DFT results

[rev-vdW-DF2] H1 Si3 (P-3m1, trigonal), 2D slab, 2 layers: electron affinity χ = 3.95 eV
[DFT (r2SCAN)] O2 Ti1 (Pnma, orthorhombic), (001) surface plane, 18.0 Å film: E_surf = 0.85 J m⁻² [experimental value: O2 Ti1 (rutile, P42/mnm): mean surface energy 2.2 J/m² (surface enthalpy)]